Computed values

Task: estimate the DFT-PBE result for FeNiB2 (Pmn21) (+0.75% axial strain in the [100] direction).
Answer: strain-induced change in total energy 0.167 meV per atom and uniaxial normal stress (compression negative) 1.820 GPa

Q: What does PET-OMAD-S (machine-learned potential) give for CaPb3S2Se2 (R-3m)?
A: The lowest zone-center optical phonon frequency (negative if imaginary) is 36.84 cm^-1.

Q: What does DFT-PBEsol give for an atomically thin sheet of VOBr (-0.75% in-plane biaxial strain)?
A: The density of electronic states g(E) within roughly 0.2 eV on either side of the Fermi level is 0.806 states/eV per atom, the spin polarization near E_F is 99.87 %, the largest local magnetic moment (spin contribution) is 1.469 μ_B, the strain-induced change in total energy is 1.305 meV per atom and the average in-plane stress σ_2D (+ tensile, − compressive) is -1.135 N/m.

Q: What does DFT-PBEsol give for NiIn2SnO6 (P-6m2) (+1.2% isotropic strain within the (0001) plane)?
A: The (0001) out-of-plane strain is -1.108 %.